NaBeBN2 (space group Ima2)
functional: a fit to the RPA's screening (on r2SCAN's bands)
screening parameter: 1.32 Å⁻¹